DFT results

Compound; Symmetry; Theory; Absorption cross section per unit volume of a small sphere in water from 400 to 700 nm [μm²/μm³]; Absorption cross section per unit volume of a small sphere in water from 700 to 1350 nm [μm²/μm³]
orthorhombic CuTi₄N₂; Cmcm, #63; DFT-r2SCAN; 16; 5.0